Calculated properties

- TiSSe, sheet, +2% uniaxial strain in its plane, at right angles to a shortest lattice vector: DFT-PBEsol work function 5.45 eV
- Ti2SSe3, sheet: DFT-r2SCAN work function 5.48 eV
- WReSeS₃, free-standing 2D crystal, uniaxial strain of -1% parallel to the shortest primitive vector: DFT (LDA) (remark: doubtful) work function 4.44 eV
- GeSeTe, free-standing 2D crystal: MS2 (remark: doubtful) work function 5.15 eV
- ZrReS4, sheet: DFT-r2SCAN work function 6.01 eV
- TaMoS₂Se₂, free-standing 2D crystal, uniaxial strain of +1% parallel to the shortest primitive vector: r2SCAN+rVV10 (remark: doubtful) work function 6.01 eV
- NbWTe₄, free-standing 2D crystal: DFT (LDA) work function 5.26 eV
- HfZrS2Te2, sheet: DFT-r2SCAN (remark: doubtful) work function 5.06 eV
- NbMoS₄, free-standing 2D crystal, +1% in-plane biaxial strain: DFT-r2SCAN work function 6.20 eV
- magnesium dodecaboride, free-standing 2D crystal: DFT-PBEsol work function 5.81 eV
- WMo₂ReS₈, free-standing 2D crystal, uniaxial strain of -1% parallel to the shortest primitive vector: r2SCAN+rVV10 work function 4.21 eV
- MgC₁₂, free-standing 2D crystal: DFT (LDA) work function 3.68 eV
- cobalt(II) iodide, free-standing 2D crystal: DFT-r2SCAN work function 5.98 eV
- Sn₂SeTe, free-standing 2D crystal, with the lattice vectors of Ge₂SeTe: DFT (LDA) work function 3.79 eV
- AgSbGa₂S₅, free-standing 2D crystal, +1% in-plane biaxial strain: DFT-PBEsol (remark: doubtful: the k-mesh, or the interpolation on it, may be too coarse) work function 4.03 eV
- MoReS₄, free-standing 2D crystal, +1.5% in-plane biaxial strain: optB88-vdW work function 4.66 eV